Computed values

## Li$_{2}$CdSnS$_{4}$ (space group I$\bar{4}$2m), (001) in-plane biaxial strain of +1.5%
DFT-r2SCAN results
frequency of the lowest Γ-point optical mode (negative values denote imaginary frequencies): 72.68 1/cm
average high-frequency dielectric constant: 4.730
mean long-wavelength refractive index: 2.175
double refraction (n$_{e}$ − n$_{o}$): -0.101